compound; symmetry; case; theory; remark; ΔE_sub [eV]
Y2RuFeSi2; #115; Pb-on-Si substitution (Pb_Si), 1 out of 8; r²SCAN+SOC; doubtful: it includes the strain energy of another functional's geometry; 1.88
1T-platinum ditelluride; -; Cd-on-Pt substitution (Cd_Pt), 1 out of 9; PBEsol; -; 1.24
Ca5Ge3; #140; Si-on-Ge substitution (Si_Ge) (8-fold site), 1 out of 12; PET-MAD-S 1.6 (machine-learned potential); -; 0.58
CaLa2ZrO6; R3; Ce substituting for La (site 2 of 2), 1 in 6; r²SCAN; -; 0.17
MgCu2O3; #59; As-on-O substitution (As_O) (4-fold site), 1 out of 24; r²SCAN; -; 5.77
PtIn6; #123; Fe-on-Pt substitution (Fe_Pt), 1 out of 4; r²SCAN; -; 2.09
TaNb2CN2; P-6m2; Zr substituting for Nb (next to 3 C and 3 N), 1 in 16; SOGGA; doubtful: it includes the strain energy of another functional's geometry; -0.51
FeCo2InN; P2/m; Cr substituting for Co, 1 in 12; r²SCAN; -; -0.07
Bi4Ta2O11; #2; Cd-on-Bi substitution (Cd_Bi) (site 3 of 4), 1 out of 8; HSE06; -; 1.10
PrZn3P3; P63/mmc; Ga substituting for Zn (3-fold site), 1 in 18; PBEsol; doubtful; 0.01
Cr4BiSe8; #166; Fe-on-Cr substitution (Fe_Cr) (site 1 of 2), 1 out of 8; PET-OMat-S (machine-learned potential); -; 0.85
LaMnSiN; #129; Fe-on-Mn substitution (Fe_Mn), 1 out of 8; HSE06; doubtful: it includes the strain energy of another functional's geometry; -0.68
SrPt2B; #153; Cl-on-B substitution (Cl_B), 1 out of 9; r²SCAN+SOC; doubtful: it includes the strain energy of another functional's geometry; 0.49
La2AgCu3; Fmmm; Au substituting for Ag, 1 in 6; r²SCAN+rVV10; doubtful: it includes the strain energy of another functional's geometry; -1.18
MgZn2O3; #20; Cu-on-Mg substitution (Cu_Mg), 1 out of 8; HSE06; doubtful: it includes the strain energy of another functional's geometry; 4.66
InGeTe; #166; Pb-on-In substitution (Pb_In), 1 out of 8; MACE-MPA-0+D3(BJ) (machine-learned potential); -; 0.61
BaNCOI; #62; P-on-C substitution (P_C), 1 out of 8; PET-OMat-S (machine-learned potential); -; 1.30
HfNi2Si2; I4/mmm; Bi substituting for Ni, 1 in 10; r²SCAN+rVV10; -; 6.02
WAl12; #204; Zn-on-Al substitution (Zn_Al), 1 out of 24; PBEsol; -; 0.33
ScFeC2; #129; Mo-on-Fe substitution (Mo_Fe), 1 out of 8; GAM; doubtful: it includes the strain energy of another functional's geometry; 1.25
Sc2TiSnN; #123; O-on-N substitution (O_N), 1 out of 6; SevenNet-l3i5 (machine-learned potential); -; -1.82
trirutile Ta2VO6; -; Cu-on-vanadium substitution (Cu_V), 1 out of 4; PBEsol; not the ground state; 2.00
HfTi2NbN4; #99; C-on-N substitution (C_N) (next to 1 Hf, 4 Nb and 1 Ti), 1 out of 16; r²SCAN; doubtful; 0.90
Ru3AuAl4; Pmmm; Ga substituting for Al (next to 6 Al and 8 Ru), 1 in 16; MACE-MPA-0 (machine-learned potential); -; 0.73